amorphous InGaZnO<sub>4</sub> with a low mass density of 5.53 g cm⁻³, Ga atom (neighbours O at 1.83, 1.85, 1.88 and 1.93 Å; nearest metal Zn at 3.10 Å; 2.61 Å from the defect) at interstitial H (charge 0; as H on metal; nearest metals Zn at 1.7 Å, Zn at 1.8 Å, Ga at 2.6 Å, Ga at 3.3 Å and Zn at 3.3 Å) / LAK on r²SCAN geometries (remark: a learned potential made the glass; this form is never the stable one in HSE06) / site-projected s spin magnetisation (PAW sphere) -0.001 electrons / p contribution to the atom's net spin in its projector augmented-wave (PAW) sphere -0.002 electrons / d contribution to the atomic spin moment inside the PAW sphere 0.001 electrons